Within HSE06, SrPdCu₂ (R3̄m) (remark: doubtful) is found to have an average DOS within approximately ±0.2 eV of the Fermi level of 0.299 states/eV per atom.

Within HSE12s, TaNbP₂ (Pmm2) (+1.5% biaxial strain in the (010) plane, other dimensions held) is found to have an average DOS within approximately ±0.2 eV of the Fermi level of 0.082 states/eV per atom, a strain energy E_s of 10.34 meV/atom and a mean in-plane stress σ_∥ (positive = tensile) of 6.860 GPa.

Ru₂W₃CN₄ (P3m1) was studied in r2SCAN, where its average DOS within approximately ±0.2 eV of the Fermi level equals 0.351 states/eV per atom, its spin polarisation in the vicinity of the Fermi level equals -15.22 % and its highest spin magnetic moment among all atomic sites equals 1.121 Bohr magnetons.

Within LDA, LaIr₂Al₂B (P4/mmm) is found to have an average DOS within approximately ±0.2 eV of the Fermi level of 0.672 states/eV per atom.

B20 manganese monosilicide was studied in TPSS, where its average DOS within approximately ±0.2 eV of the Fermi level equals 0.532 states/eV per atom, its spin polarisation in the vicinity of the Fermi level equals -63.81 % and its highest spin magnetic moment among all atomic sites equals 1.044 Bohr magnetons. Experiment gives it an ordered moment of 0.4 μB (B20, for Mn, approximate, low-temperature helical phase).

2H-vanadium ditelluride was studied in rVV10, where its average DOS within approximately ±0.2 eV of the Fermi level equals 0.332 states/eV per atom, its spin polarisation in the vicinity of the Fermi level equals -41.42 % and its highest spin magnetic moment among all atomic sites equals 1.011 Bohr magnetons.

Fe2Pd (Cmmm) was studied in LDA, where its average DOS within approximately ±0.2 eV of the Fermi level equals 1.563 states/eV per atom, its spin polarisation in the vicinity of the Fermi level equals 16.99 % and its highest spin magnetic moment among all atomic sites equals 2.404 Bohr magnetons.

Within HSE06, Pd₄Ni (I4/mmm) (+2% uniaxial strain along [110], other dimensions held) is found to have an average DOS within approximately ±0.2 eV of the Fermi level of 0.487 states/eV per atom, a spin polarisation in the vicinity of the Fermi level of -60.43 %, a highest spin magnetic moment among all atomic sites of 1.385 Bohr magnetons, a strain energy E_s of 3.550 meV/atom and a uniaxial stress (tension positive) of 3.859 GPa.

RuCoGa₂ (P4/mmm) (on the lattice of RuPtGa2) was studied in r2SCAN+rVV10, where its average DOS within approximately ±0.2 eV of the Fermi level equals 0.445 states/eV per atom, its mean Fermi velocity ⟨v_F⟩ equals 4.497 10⁵ m/s, its spin polarisation in the vicinity of the Fermi level equals -45.14 % and its highest spin magnetic moment among all atomic sites equals 1.091 Bohr magnetons.

Within WC, D022 TaPd₃ is found to have an average DOS within approximately ±0.2 eV of the Fermi level of 0.364 states/eV per atom and a mean Fermi velocity ⟨v_F⟩ of 5.234 10⁵ m/s.

Ca₂Ge₄AsP₃ (Pm) was studied in LDA, where its average DOS within approximately ±0.2 eV of the Fermi level equals 0.074 states/eV per atom.

Ti₄CN₃ (P3̄m1) was studied in r2SCAN, where its average DOS within approximately ±0.2 eV of the Fermi level equals 0.330 states/eV per atom.

Within BEEF-vdW, TiV2SiC4 (P3m1) (on the lattice of TiMo2SiC4) is found to have an average DOS within approximately ±0.2 eV of the Fermi level of 0.516 states/eV per atom.

Within HSE06, A15 Ta₃Au (+1% uniaxial strain along [001], other dimensions held) is found to have an average DOS within approximately ±0.2 eV of the Fermi level of 1.080 states/eV per atom, a strain energy E_s of 2.191 meV/atom and a uniaxial stress (tension positive) of 4.056 GPa.

Hf₅Cr (Cmmm) was studied in LDA, where its average DOS within approximately ±0.2 eV of the Fermi level equals 1.203 states/eV per atom.

MoPdNi4 (F-43m) was studied in MS-PBEl, where its average DOS within approximately ±0.2 eV of the Fermi level equals 0.897 states/eV per atom.

Within LDA, CrC₂ (P6₄22) (remark: doubtful) is found to have an average DOS within approximately ±0.2 eV of the Fermi level of 0.501 states/eV per atom.

Within rev-vdW-DF2, CuSiS₃ (C2/m) is found to have an average DOS within approximately ±0.2 eV of the Fermi level of 0.569 states/eV per atom, a spin polarisation in the vicinity of the Fermi level of -19.15 % and a highest spin magnetic moment among all atomic sites of 0.132 Bohr magnetons.

TiRuCN (R3̄m) was studied in N12, where its average DOS within approximately ±0.2 eV of the Fermi level equals 0.734 states/eV per atom.

Within HSE06, SrCu₂Sn₂ (C2/m) (+2% uniaxial strain along [001]) is found to have an average DOS within approximately ±0.2 eV of the Fermi level of 0.301 states/eV per atom, a strain energy E_s of 3.767 meV/atom and a uniaxial stress (tension positive) of 2.623 GPa.

PtAg (Pm3̄m) was studied in r2SCAN, where its average DOS within approximately ±0.2 eV of the Fermi level equals 1.110 states/eV per atom and its mean Fermi velocity ⟨v_F⟩ equals 3.378 10⁵ m/s.

Within PBEsol, NbRh₂Al (P4/mmm) is found to have an average DOS within approximately ±0.2 eV of the Fermi level of 0.535 states/eV per atom, a mean Fermi velocity ⟨v_F⟩ of 5.746 10⁵ m/s, a modulus of rigidity (Hill average) of 114.1 GPa, an isotropic Young's modulus in the Voigt–Reuss–Hill (VRH) scheme of 293.5 GPa, a stiffness matrix element C11 of 399.6 GPa and a stiffness matrix element C12 of 117.3 GPa.

Within TM, Mg4ZnGa (P4/mmm) (remark: doubtful) is found to have an average DOS within approximately ±0.2 eV of the Fermi level of 0.323 states/eV per atom.

Within r2SCAN, ZrAlSe (P4/nmm) is found to have an average DOS within approximately ±0.2 eV of the Fermi level of 0.458 states/eV per atom.

BaNi₂Si₂N (I4/mmm) was studied in HSE06, where its average DOS within approximately ±0.2 eV of the Fermi level equals 0.279 states/eV per atom, its modulus of rigidity (Hill average) equals 53.94 GPa, its isotropic Young's modulus in the Voigt–Reuss–Hill (VRH) scheme equals 141.2 GPa, its stiffness matrix element C11 equals 163.0 GPa, its stiffness matrix element C12 equals 85.13 GPa and its stiffness matrix element C13 equals 100.0 GPa.

Within SCAN+rVV10, LaAg2Al2 (I4/mmm) is found to have an average DOS within approximately ±0.2 eV of the Fermi level of 0.569 states/eV per atom.

Within LAK, Be2Pb2P3Sb (C2) is found to have an average DOS within approximately ±0.2 eV of the Fermi level of 0.030 states/eV per atom.

HfTaIr₂ (Pm) was studied in HSE06, where its average DOS within approximately ±0.2 eV of the Fermi level equals 0.455 states/eV per atom and its mean Fermi velocity ⟨v_F⟩ equals 4.561 10⁵ m/s.

NiCu4Sn (F-43m) was studied in HSE06, where its average DOS within approximately ±0.2 eV of the Fermi level equals 0.470 states/eV per atom.

Within r2SCAN+rVV10, YZn₂Ge (P4/mmm) (+2.4% biaxial strain in the (001) plane, other dimensions held) is found to have an average DOS within approximately ±0.2 eV of the Fermi level of 0.280 states/eV per atom and a mean Fermi velocity ⟨v_F⟩ of 9.516 10⁵ m/s.

Within LDA (VWN), MoN (molybdenum mononitride) (P6₃/mmc) (+1% uniaxial strain along [0001]) is found to have an average DOS within approximately ±0.2 eV of the Fermi level of 0.390 states/eV per atom.

Within r2SCAN, Sc₂PN (P4/mmm) (at 4.5 GPa) is found to have an average DOS within approximately ±0.2 eV of the Fermi level of 0.061 states/eV per atom.